DFT results

| Formula | Symmetry | Functional | Calculated offset of the absorption onset above the band gap [eV] | Photon energy hν at the 10 per micron onset of direct absorption [eV] | Direct absorption coefficient at 589 nm [per μm] | η_max of an ideal 0.5 μm thick solar cell (direct transitions only) [%] |
|---|---|---|---|---|---|---|
| CeNI | P4/nmm, tetragonal | r2SCAN+rVV10 shifted to the HSE06 gap | 0.02 | 2.50 | 0.00 | 17.4 |
| MgV4O10 | Pm, monoclinic | r2SCAN+U shifted to the HSE06 gap | 0.06 | 2.81 | 0.00 | 10.4 |
| Rb3CuO3 | P-1 | r2SCAN shifted to the HSE06 gap | 0.00 | 2.70 | 0.00 | 9.4 |
| MnPS4 | P-1, triclinic | r2SCAN+rVV10 shifted to the HSE06 gap | 0.26 | 2.25 | 5.6 | 24.8 |
| NaAg5Cl12 | P-1, triclinic | r2SCAN+rVV10 shifted to the HSE06 gap | 0.02 | 0.68 | 16 | 21.3 |
| KBa2USe5 | Immm, orthorhombic | r2SCAN+rVV10 shifted to the HSE06 gap | 0.13 | 2.25 | 2.5 | 24.7 |
| Mg3BiSb | P2_1/m, monoclinic | r2SCAN shifted to the HSE06 gap + spin-orbit coupling | 0.60 | 2.02 | 12 | 10.5 |
| Tl2SrInI6 | R3, rhombohedral | r2SCAN+rVV10 shifted to the HSE06 gap | 0.12 | 0.75 | 6.3 | 6.0 |
| LaFe2Br8 | Cm, monoclinic | r2SCAN+U+rVV10 shifted to the HSE06 gap | 0.06 | 2.89 | 2.3 | 22.5 |
| Cs2PbCd2Se4 | C2/m, monoclinic | r2SCAN+rVV10 shifted to the HSE06 gap | 0.50 | 3.26 | 0.00 | 6.2 |
| NaTl2PSe4 | I-42m, tetragonal | r2SCAN+rVV10 shifted to the HSE06 gap | 0.42 | 2.60 | 3.1 | 18.3 |
| RbTl2TiCl6 | P-1 | r2SCAN+U+rVV10 shifted to the HSE06 gap | 1.62 | 4.72 | 0.00 | 1.2 |